When Ge9Si25P2 (Cm) (middle pair) is calculated with AM05 (remark: doubtful: it includes the strain energy of another functional's geometry), the E(pair) − E(isolated defects) is -0.107 eV.